DFT results

r2SCAN on r2SCAN+rVV10 geometries gives a C atom (in C2CoNO3; bonded to O and Co) of reacted Co(CO)3(NO) (split into C2CoNO3 (on Ir) and CO (on Ir)) on bare Ir(111) (coverage 0.98 per nm²) (remark: other products may be lower) a net Bader charge of the carbon atom in the ground state of 1.00 e, a Bader charge of C with the core hole (hole charge included) of 0.37 e and an adsorbate Bader electron gain in the core-hole state (overstates charge transfer) of 0.96.
r2SCAN+rVV10 gives the etch step (*Si)2(*SiH)SiF + HF(g) → (*Si)(*SiH)SiF2 + *SiH (HF breaking the Si-Si back bond; doped with P; P in place of a subsurface Si, two bonds from the site) on (100) silicon with a 2×1 dimer reconstruction and every dimer atom singly H-terminated (1.18 nm² cell) (remark: this method missed its lab check on barriers; a state is metallic, and so sensitive to the k-mesh; for very heavy doping, and the dopant's effect is uncertain by about 0.1 eV) an activation energy from the adsorbed state of 1.57 eV, a transition state energy ETS referenced to the free reactants of 1.16 eV and an energy barrier for the reverse reaction of 1.87 eV.
r2SCAN gives a Ga atom (with a share of the trapped electrons; neighbours O at 1.86, 1.98 and 1.99 Å; nearest metal Zn at 2.36 Å; 3.17 Å from the defect) at interstitial H (charge -1; as a hydroxyl; nearest metals Zn at 2.2 Å, Ga at 2.2 Å, In at 2.7 Å, Zn at 2.8 Å and Ga at 3.1 Å) in amorphous In-Ga-Zn oxide (In:Ga:Zn = 1:2:1) (remark: such values missed their lab check; a learned potential made the glass; metals trap two of the electrons, and in HSE06 such forms are almost never as stable as charge +1) a ⁷¹Ga quadrupole coupling C_Q (eQV_zz/h) of -27.4 MHz and a η (EFG) of 0.77.
harmonic transition-state theory on rev-vdW-DF2 predicts that the reaction Co(tmeda)(C2H4)* → Co(C2H4)* + tmeda* on Co(0001) (tmeda: tetramethylethylenediamine) (remark: this method missed its lab check on barriers; the barrier may be too low, as DFT didn't follow the whole path) has a log10 kf(200 °C) in s⁻¹ of 1.5, a log10 kf(300 °C) in s⁻¹ of 3.5, a log10 kf(400 °C) in s⁻¹ of 5.0 and a log10(k_rev/s⁻¹) at 300 °C, per site at unit coverages of 4.7.
rev-vdW-DF2 gives the reaction Ti(CH3NCH2)(N(CH3)2)Cl2* → Ti(N(CH3)2)Cl2* + CH3NCH2* on Si-terminated C49-TiSi2(021) (axes a < c < b) (remark: this method missed its lab check) a forward barrier Ea,fwd, referenced to the adsorbed reactant of 0.75 eV.
PBEsol predicts that the band of the antisymmetric W-F stretch of F bonded to W (one mode per cell) at the reacting site after the step WF5* → WF4* + F* (earlier: WF6 dissociates at its bond to F) on bare (0001)-oriented Ru (1.0 nm² cell) (remark: such values missed their lab check in r2SCAN+rVV10; the product may have lower forms) has a harmonic vibrational frequency of 663 cm-1.
harmonic transition-state theory on rev-vdW-DF2 predicts that the reaction Rh(acac)(cod)* → Rh(cyclo[CH2CH2CHCHCH2CHCHCH])(acac)* + H* on Rh(211) precovered with 7.9 NH per nm² (1.78 nm² cell, acac: acetylacetonate, cod: 1,5-cyclooctadiene) (remark: this method missed its lab check on clean surfaces' barriers; the surface itself rearranges; may be too fast, as any rise to the separated fragments isn't counted) has a log10 kf(200 °C) in s⁻¹ of -0.9, a log10 kf(300 °C) in s⁻¹ of 1.4 and a log10 kf(400 °C) in s⁻¹ of 3.1.
r2SCAN+rVV10 gives the 24-formula-unit anatase TiO2 cell containing 2 Sc_Ti and 1 oxygen vacancy (V_O) (lowest arrangement found, stress-free) (remark: this method missed its lab check; these methods wrongly put other TiO2 phases below rutile) a total energy with respect to the rutile phase of -11.5 meV per formula unit.
LDA on r2SCAN+rVV10 geometries gives a freestanding (101)-oriented tetragonal Hf0.5Zr0.5O2 (P42/nmc) thin film with a thickness of 6 cation layers (indexed on a 3.6 × 3.6 × 5.2 Å cell, Hf and Zr in alternate planes, bare, doped with 1 Be for Hf and 1 O vacancy per 45 Å² cell, dopants in the second cation layer) (remark: the same calculation in r2SCAN+rVV10 missed its lab check; the doped film is only metastable; the doped film is only metastable with the dopants in the middle; includes a rearrangement of a face with the dopants in the middle) an E_seg(Be) vs. slab center, negative means segregation is favored of -1.131 eV per Be.
r2SCAN+rVV10 predicts that O adsorbed on clean ZrN(100), coverage 1.2 nm⁻² (0.84 nm² cell) (remark: a rebuilt layer, which a real surface needn't reach) has a q_Zr from Bader analysis before modification, averaged over surface Zr that will bond to 1 added O of 1.99 e, a mean net atomic charge (Bader) after modification, surface Zr with 1 added O neighbors of 2.25 e, an initial mean bond distance to back-bonded N neighbors, intact bonds, for surface Zr that takes up 1 added O of 2.293 Å and an average length of the unbroken Zr–N back bonds after surface modification, for surface Zr atoms with 1 added O attached of 2.368 Å.
RPBE//rev-vdW-DF2 gives the reaction SiFCH3* → SiCH3* + F* on Si-terminated HfSi(210) (axes b < c < a) a forward barrier Ea,fwd, referenced to the adsorbed reactant of 0.11 eV.
r2SCAN-D4//ωB97X-D3(BJ) predicts that the gas-phase reaction MoH2Cp2 + SiF(OH)(OSiH3)2 → MoH(OSiF(OSiH3)2)Cp2 + H2 (second reactant: a molecular model of a silanol beside a fluoride; surface modeled: silica) (remark: not checked against measurements) has a H(products) − H(reactants) at 298 K of -25.7 kJ mol⁻¹.
r2SCAN on r2SCAN+rVV10 geometries gives a C atom (in C7H9MgO3; bonded to H and 2 C; C-C 1.37 to 1.44 Å) of the adsorbed product of the step O-Mg(EtCp)* + O3 → O-Mg(EtCpO3)* (earlier: Mg(EtCp)2 binds at O-H and loses EtCp as EtCpH) on α-cristobalite SiO2(101) with 4.9 Q³ silanols/nm² (coverage 0.61 per nm²) (remark: the product may have lower forms) a net Bader charge of the carbon atom in the ground state of -0.18 e, a Bader charge of C with the core hole (hole charge included) of -1.19 e and an adsorbate Bader electron gain in the core-hole state (overstates charge transfer) of 0.11.
PBEsol on HSE06 geometries predicts that F on O's site next to Y on Zr's site in HfZrO4 (Pc) (polar orthorhombic phase, Hf and Zr in alternate (001) planes, charge +1, spin 1/2, on the O site with 1 Hf and 2 Zr at a mean 2.11 Å, about C1 symmetry, nucleus: Y with 1 F at 2.20 Å and 6 O at 2.20 to 2.37 Å, part of the defect, 2.37 Å from the atom with the most spin) (remark: a lower, rearranged state exists; the isotropic part lacks core polarization) has a ⁸⁹Y Fermi contact coupling a_iso of 1.21 MHz and an anisotropic ⁸⁹Y hyperfine parameter b (A∥ = a + 2b) of -0.54 MHz.
r2SCAN gives Ca on Al's site next to Si on Al's site in α-Al2O3 (R-3c) (in its lowest form at each charge) (remark: the supercell may bias an open shell's anisotropy; not checked against measurements) a rate of change of the formation energy with equibiaxial tensile strain in (001), charge +1, Fermi level at the top of the valence band of -184 meV/%, a strain derivative of the defect formation energy for uniaxial stress along [100] (tensile strain positive), charge state +1, EF at the VBM, minimum over defect orientations of -90 meV/% and a formation energy change per unit tensile strain under [100] uniaxial stress, highest value over orientations, q = +1, EF at the valence band maximum of -47 meV/%.
r2SCAN predicts that the vacancy–Cd complex (v_{P}–Cd_{In}) in InP (indium phosphide) (charge 0) (remark: such values missed their lab check, which had only other elements; one k-point can split like atoms by about 0.3 eV) has an initial-state chemical shift of the In 3d binding energy with respect to the defect-free host, averaged over 2 atoms located 3.0 Å from the center of the defect of 0.44 eV, an initial-state P 2p BE shift vs. pristine bulk (one atom at 3.1 Å from the defect center, lower-valued of 2 distinct environments there) of -0.23 eV, a P 2p BE(defective) − BE(pristine), initial state only, 2-atom mean for the higher-valued of 2 kinds of site at 3.1 Å from the defect centre of -0.17 eV, an initial-state shift in In 3d core-electron binding energy (ΔCEBE) from its perfect-crystal value, for a single atom 3.7 Å from the defect center of 0.74 eV, an initial-state chemical shift of the P 2p binding energy with respect to the defect-free host, averaged over 2 atoms located 4.2 Å from the center of the defect of 0.10 eV and an initial-state chemical shift of the P 2p binding energy with respect to the defect-free host, averaged over 2 atoms located 4.3 Å from the center of the defect of -0.08 eV.